Task: estimate the PBEsol result for the (010) surface of SnSi3 [Fmm2] (19.3 Å film, hydrogen-capped).
Answer: calculated Eg (direct) 0.447 eV

Q: What does PBE give for a neutral Pd vacancy in C15 CaPd2 [Fd-3m] (24-atom cell, Pd-rich) (remark: doubtful: it includes the strain energy of another functional's geometry)?
A: The defect formation energy is 1.6 eV.

Q: What does LDA give for a neutral Se vacancy in LiAlSe2 [R-3m] (28-atom cell)?
A: The average outward relaxation of the first-neighbor shell around the defect is -0.070 angstrom and the maximum host-atom displacement Δr_max is 0.855 angstrom.

Task: estimate the PBEsol result for a neutral H interstitial in Ge3Si7 [P1] (30-atom cell, Ge-rich) (remark: doubtful: it includes the strain energy of another functional's geometry).
Answer: defect formation energy 1.3 eV